First-principles data

[DFT-LDA] ordered Hf0.5Ti0.5SnS4 [C2/m, No. 12] (remark: doubtful: it includes the strain energy of another functional's geometry): mixing enthalpy with respect to Imma TiSnS4 and Imma HfSnS4 = 2.919 meV per atom